MgCdAg2Sc2Te6 in P1
functional: DFT (PBEsol)
computed band gap: 1.27 eV

NaLiClBr in Pmm2
functional: DD-r2SCANH
computed band gap: 7.74 eV

paramontroseite VO2 in Pnma, (001) biaxial strain, ε = -2%
functional: HSE06 hybrid DFT
remark: doubtful
computed band gap: 1.08 eV
measured: unstrained VO2 (P21/c): band gap 0.7 eV (300 K)

h-BN in P63/mmc
functional: LDA (VWN)
computed band gap: 3.99 eV
measured: band gap 6.4 eV (hexagonal, approximate)

BaIr2BP in I4mm
functional: HISS
computed band gap: 0.00 eV

WMoPt2 in Pmm2
functional: TM
computed band gap: 0.00 eV

Ba2Sr2AsSbBr2 in P2/m
functional: vdW-DF-cx
computed band gap: 0.95 eV

zincblende CoN, -3% [110] uniaxial strain
functional: DFT (PBEsol)
computed band gap: 0.00 eV